Computed values

compound & symmetry & case & method & net spin magnetisation per cell [Bohr magnetons] & largest atomic spin magnetic moment [Bohr magnetons] \\
\hline
LiNbO3-type ZnGeO3 & R3c & P substituting for O, 1 in 24 & r²SCAN+D3(BJ)-ATM & 1 & 0.377 \\
Na$_2$O$_3$Te & P2$_1$/c & $\mathrm{P_{O}}$ (site 3 of 3), on 1 of 24 sublattice sites & DFT-PBEsol & 1 & 0.314 \\